Simulation summary

glassy phosphosilicate network of composition Si32P4O74 with 0.125 P atoms per Si, reaction Si-O + CH3OH → Si-OCH3 + H-O of one molecule with one Si-O bond, at one 1.61 Å bond picked as typical, with the attacked Si bonded to 4 O, and the leaving O to 2 Si at an angle of 162° to the bond / PBE0-D3(BJ) on r²SCAN+rVV10 geometries (remark: the same calculation in r2SCAN+rVV10 missed its lab check on reaction energies; the glass is a bond-switching model) / ΔE_r with respect to the isolated gas molecule and the empty glass host (exothermic if < 0): 0.76 eV
bare monoclinic HfO2(001), surface Hf atom (bonded to 5 O, and to As of the adsorbate; 0.9 Å below the adsorbate-free surface's top heavy atom) beside intact adsorbed AsH3, coverage 0.95 per nm² / HSE06 ΔSCF on r²SCAN+rVV10 geometries (remark: its lab check passed, but had no case like this; the surface is metastable, as it has a lower form; less sure for a transition metal in a compound) / E_B(Hf 4f7/2) − E_B(substrate Hf 4f7/2): -0.04 eV
SiH4 adsorbate on a C54-type TiSi2(111) slab with Si termination and 10.3 preadsorbed CH3 per nm², 1.36 nm² cell / RPBE//rev-vdW-DF2 (remark: the same calculation in rev-vdW-DF2 missed its lab check on clean surfaces; the surface itself rearranges; a pose with a barely broken bond is lower; an adsorbed state may be short-lived; the layer has a lower arrangement that the search missed; may include a further rebuilding of the surface) / change in adsorption energy relative to the clean surface (positive = weaker binding): 0.01 eV
IrAl (Pm-3m), Rh migration by the vacancy mechanism, on Al's site, paired with a vacancy of Al / r²SCAN (remark: not checked against measurements; the ideal crystal is unstable in this method; may not be converged with the cell's size) / vacancy–solute binding energy, positive for attraction: -0.18 eV